Computed values

When Pd8Ga2B [C2/m] is calculated with r2SCAN meta-GGA, the L* (CIELAB colour) is 81, the CIELAB a* is -1, the colour coordinate b* is 4 and the metric chroma C*ab is 4.
We ran r2SCAN meta-GGA on LaGa2Sn [P4/mmm] and found that its L* (CIELAB colour) is 89, its CIELAB a* is -1, its colour coordinate b* is 5 and its metric chroma C*ab is 5.
When LaPdGa11 [C2/m] is calculated with r2SCAN meta-GGA, the L* (CIELAB colour) is 90, the CIELAB a* is 0.00, the colour coordinate b* is 1 and the metric chroma C*ab is 1.
When AgPd3O6 [Cmmm] is calculated with r2SCAN meta-GGA, the L* (CIELAB colour) is 72, the CIELAB a* is 0.00, the colour coordinate b* is -1 and the metric chroma C*ab is 1.
We ran r2SCAN meta-GGA on Y5As4S [I4/m] and found that its L* (CIELAB colour) is 64, its CIELAB a* is -1, its colour coordinate b* is -1 and its metric chroma C*ab is 2.
When NaTeI4 [I-4m2] is calculated with r²SCAN+rVV10, the L* (CIELAB colour) is 76, the CIELAB a* is -2, the colour coordinate b* is 10 and the metric chroma C*ab is 10.
We ran r2SCAN meta-GGA on SrGa2Al6 [P4/mmm] and found that its L* (CIELAB colour) is 89, its CIELAB a* is -1, its colour coordinate b* is -2 and its metric chroma C*ab is 2.
When RbCu4Se3 [P4/mmm] is calculated with r2SCAN meta-GGA, the L* (CIELAB colour) is 52, the CIELAB a* is -2, the colour coordinate b* is -1 and the metric chroma C*ab is 2.
When Sc2PtS [Cmcm] is calculated with r2SCAN meta-GGA, the L* (CIELAB colour) is 66, the CIELAB a* is 0.00, the colour coordinate b* is -5 and the metric chroma C*ab is 5.
We ran r²SCAN+rVV10 on Ca5Bi3O [I4/mcm] and found that its L* (CIELAB colour) is 62, its CIELAB a* is 7, its colour coordinate b* is -13 and its metric chroma C*ab is 15.
When Ta2WMo8 [C2/m] is calculated with r2SCAN meta-GGA, the L* (CIELAB colour) is 81, the CIELAB a* is 1, the colour coordinate b* is 0.00 and the metric chroma C*ab is 1.
We ran r2SCAN meta-GGA on Sr2AgAu [Amm2] and found that its L* (CIELAB colour) is 77, its CIELAB a* is 6, its colour coordinate b* is 1 and its metric chroma C*ab is 6.
We ran r2SCAN meta-GGA on RhPd2Pt2 [R-3m] and found that its L* (CIELAB colour) is 88, its CIELAB a* is 1, its colour coordinate b* is 1 and its metric chroma C*ab is 2.
We ran r2SCAN meta-GGA on TiP2 [Pnma] and found that its L* (CIELAB colour) is 77, its CIELAB a* is -2, its colour coordinate b* is -1 and its metric chroma C*ab is 2.
When ZrPt2Cu2 [C2/m] is calculated with r2SCAN meta-GGA, the L* (CIELAB colour) is 78, the CIELAB a* is -2, the colour coordinate b* is 1 and the metric chroma C*ab is 2.
We ran r2SCAN meta-GGA on Hf2Pt2In [P4/mbm] and found that its L* (CIELAB colour) is 77, its CIELAB a* is 3, its colour coordinate b* is 2 and its metric chroma C*ab is 4.
When Mo2Ru6B [Fm-3m] is calculated with r2SCAN meta-GGA, the L* (CIELAB colour) is 86, the CIELAB a* is 2, the colour coordinate b* is 2 and the metric chroma C*ab is 3.
When Mg5Au3Zn [P63/mcm] is calculated with r2SCAN meta-GGA, the L* (CIELAB colour) is 93, the CIELAB a* is -2, the colour coordinate b* is 3 and the metric chroma C*ab is 3.
We ran r2SCAN meta-GGA on YZr11 [P6/mmm] and found that its L* (CIELAB colour) is 81, its CIELAB a* is 2, its colour coordinate b* is 1 and its metric chroma C*ab is 2.
We ran r2SCAN meta-GGA on IrAuB [Fddd] and found that its L* (CIELAB colour) is 76, its CIELAB a* is 1, its colour coordinate b* is 2 and its metric chroma C*ab is 2.
We ran r2SCAN meta-GGA on Sc3Au [Immm] and found that its L* (CIELAB colour) is 76, its CIELAB a* is -3, its colour coordinate b* is 7 and its metric chroma C*ab is 7.
We ran r2SCAN meta-GGA on Sc2TaRh9 [P4/mmm] and found that its L* (CIELAB colour) is 82, its CIELAB a* is 2, its colour coordinate b* is 7 and its metric chroma C*ab is 8.
When Ca2YAgAu2In3 [Amm2] is calculated with r2SCAN meta-GGA, the L* (CIELAB colour) is 81, the CIELAB a* is 3, the colour coordinate b* is 9 and the metric chroma C*ab is 10.
When Sr2RhCu [Amm2] is calculated with r2SCAN meta-GGA, the L* (CIELAB colour) is 74, the CIELAB a* is 2, the colour coordinate b* is 2 and the metric chroma C*ab is 3.
When MgIr2Ga2 [P4/mbm] is calculated with r2SCAN meta-GGA, the L* (CIELAB colour) is 77, the CIELAB a* is -2, the colour coordinate b* is 2 and the metric chroma C*ab is 3.
When CaPd2Zn4 [P42/mnm] is calculated with r2SCAN meta-GGA, the L* (CIELAB colour) is 83, the CIELAB a* is -4, the colour coordinate b* is 12 and the metric chroma C*ab is 13.
We ran r2SCAN meta-GGA on Nd2Re3B6 [C2/c] and found that its L* (CIELAB colour) is 75, its CIELAB a* is 1, its colour coordinate b* is 2 and its metric chroma C*ab is 3.
When BaCa4Si3 [P4/mmm] is calculated with r2SCAN meta-GGA, the L* (CIELAB colour) is 69, the CIELAB a* is 0.00, the colour coordinate b* is -6 and the metric chroma C*ab is 6.
When Hf2IrAu [P4/mmm] is calculated with r2SCAN meta-GGA, the L* (CIELAB colour) is 76, the CIELAB a* is 4, the colour coordinate b* is 23 and the metric chroma C*ab is 24.
When MgIn11 [P4/mmm] is calculated with r2SCAN meta-GGA, the L* (CIELAB colour) is 96, the CIELAB a* is 0.00, the colour coordinate b* is 0.00 and the metric chroma C*ab is 0.00.
We ran r2SCAN meta-GGA on La8PtAg2 [C2/m] and found that its L* (CIELAB colour) is 86, its CIELAB a* is -2, its colour coordinate b* is 5 and its metric chroma C*ab is 6.
We ran r2SCAN meta-GGA on La6CoRh [R-3] and found that its L* (CIELAB colour) is 81, its CIELAB a* is 1, its colour coordinate b* is 2 and its metric chroma C*ab is 2.